| Compound | Symmetry | System | Method | Remark | Result | expt. |
|---|---|---|---|---|---|---|
| Co4GeSi3 | R3 | neutral Ge-on-Si antisite, 32-atom cell, from the pure elements | r2SCAN meta-GGA | - | formation energy 1.0 eV | - |
| SnTaS4 | No. 164 | neutral missing Sn atom (VSn), supercell size: 24 atoms, reference: pure elements | PBE+D3(BJ) | - | formation energy 5.1 eV | - |
| Zn3SeTe2 | P3m1 | neutral Te-on-Se antisite (site 2 of 2), 36-atom cell | r2SCAN meta-GGA | - | mean outward shift of the defect site's first shell of neighbours 0.133 Å; largest shift of a host atom 0.158 Å | - |
| Ga2LiNaCs4Cl12 | No. 160 | - | r2SCAN+D3(BJ) | - | hole mass (harmonic mean over directions) 1.820 m_e | - |
| Fe3Ge (0001) surface | No. 194 | 6.1 Å thick film | DFT-LDA | - | surface energy 2.1 J/m² | - |
| FeBC (10-10) surface | No. 186 | 4.7 Å thick film | PET-OMat-S (machine-learned potential) | doubtful: the cells may differ in a second way, such as a distortion that only some of them made, so their differences needn't come from the stated change | surface energy 1.6 J/m² | - |
| alpha-Pt2Si (101) surface | - | 9.8 Å thick film | DFT (PBEsol) | - | work function 5.0 eV | Pt2Si (I4/mmm): work function 5.6 eV (approximate mid-value of reported values) |
| Si3Ge | No. 9 | - | DFT (PBE) | - | density 3.396 g/cm³; mean distance to the nearest neighbour 2.367 Å; lattice constant a 9.519 Å; lattice constant b 6.747 Å; lattice constant c 6.742 Å; β of the conventional cell 134.9 ° | - |
| ZrHf3Se8 | No. 164 | neutral missing Hf atom (VHf) (site 2 of 2), supercell size: 36 atoms, reference: pure elements | PET-OMat-S+D3(BJ) (machine-learned potential) | - | formation energy 7.1 eV | - |
| VTa2C3 | No. 139 | neutral missing Ta atom (Va_{Ta}), supercell size: 30 atoms, reference: pure elements | LAK | doubtful: it includes the strain energy of another functional's geometry | formation energy 4.2 eV | - |
| Si3H | - | sheet, F substitution at the outermost H sites | DFT (PBEsol) | - | ionization potential 6.6 eV | - |
| Mo3InSe3 | P63/m | (0001) surface, 4.5 Å film | DFT (PBEsol) | - | surface energy 1.0 J/m² | - |
| MnCdCl4 | No. 10 | sheet, 2L | rev-vdW-DF2 | - | net magnetic moment 0.8 μB per atom | - |
| GaP (110) surface | - | 11.6 Å thick film | PBE+D3(BJ) | - | theoretical smallest direct gap 1.847 eV | bulk GaP (F-43m): smallest direct gap 2.78 eV (298 K, at zone centre) |
| Zn3Hg3Se3Te2S | No. 157 | neutral Hg interstitial (Hg_{i}), supercell size: 36 atoms, reference: pure elements | PBEsol+D3 | doubtful: it includes the strain energy of another functional's geometry | formation energy 1.3 eV | - |
| PbCsBrCl2 | No. 31 | - | DFT (PBEsol) | - | mean distance from Cl to its nearest neighbour 2.817 Å | - |